Task: estimate the DFT-r2SCAN result for ZnAg₂SiSe₂S₂ (C2, #5).
Answer: mean nearest-neighbour (NN) distance of selenium for a coordination number of 4 2.514 angstrom and mean nearest-neighbour (NN) distance of sulfur for a coordination number of 4 2.406 angstrom

Q: What does DFT-r2SCAN give for ZnCdMg₂Te₂Se₂ (Pmm2, #25)?
A: The mean nearest-neighbour (NN) distance of selenium for a coordination number of 4 is 2.602 angstrom.

Task: estimate the DFT-r2SCAN result for Cu₂MgGeTe₃Se (Cm, #8).
Answer: mean nearest-neighbour (NN) distance of selenium for a coordination number of 4 2.473 angstrom and mean nearest-neighbour (NN) distance of tellurium for a coordination number of 4 2.644 angstrom

Q: What does DFT-HSE06 give for NaMg2InSe3S (Cm)?
A: The mean nearest-neighbour (NN) distance of selenium for a coordination number of 4 is 2.646 angstrom and the mean nearest-neighbour (NN) distance of sulfur for a coordination number of 4 is 2.534 angstrom.

Q: What does DFT-r2SCAN give for Cd₃PbSe₃S (Cm, #8)?
A: The mean nearest-neighbour (NN) distance of selenium for a coordination number of 4 is 2.732 angstrom and the mean nearest-neighbour (NN) distance of sulfur for a coordination number of 4 is 2.637 angstrom.

Q: What does DFT-r2SCAN give for Hg4STe2Se (Cm)?
A: The mean nearest-neighbour (NN) distance of selenium for a coordination number of 4 is 2.706 angstrom and the mean nearest-neighbour (NN) distance of tellurium for a coordination number of 4 is 2.816 angstrom.

Task: estimate the DFT-r2SCAN result for Cd3Zn3SeOTe4 (Cm).
Answer: mean nearest-neighbour (NN) distance of selenium for a coordination number of 4 2.651 angstrom and mean nearest-neighbour (NN) distance of oxygen for a coordination number of 4 2.247 angstrom

Q: What does HSE06+D3 give for Y₄SeS₃Cl₄ (Fmm2, #42)?
A: The mean nearest-neighbour (NN) distance of selenium for a coordination number of 4 is 2.815 angstrom.

Q: What does DFT-r2SCAN give for ZnAg₂SiSe₃S (Pmn2₁, #31)?
A: The mean nearest-neighbour (NN) distance of selenium for a coordination number of 4 is 2.521 angstrom.